Crystal, System, Theory, Remark, "E_B(Hf 4f7/2) (adsorbate-free surface E_vac = 0, calibrated to one experimental line) [eV]"
"hydroxylated monoclinic HfO2(-111) surface (2.3 terminal OH/nm², 2.3 bridging OH/nm²)", "surface Hf atom (bonded to 6 O, and to C of the adsorbate; 1.5 Å below the adsorbate-free surface's top heavy atom; one of 2 alike) beside intact adsorbed MgCp2, θ = 0.76 nm⁻²", PBEsol ΔSCF on r2SCAN+rVV10 geometries, "its lab check passed, but had no case like this; partly dissociated, with a bond stretched by over 18%; its calibration, in a metal, may not carry over; less sure for a transition metal in a compound", 20.99